DFT results

At the DFT-HSE06 level, Si_Ga-V_Ga in cubic GaP (charge 0, spin 1, about Cs symmetry, nucleus: P with 4 Ga at 2.36 to 2.38 Å, 3.85 Å from the atom with the most spin, mean of 2 alike) (remark: the isotropic part lacks core polarization) shows an isotropic ³¹P hyperfine coupling constant of 17.7 MHz and a dipolar ³¹P hyperfine coupling T (A∥ = A_iso + 2T) of 8.71 MHz.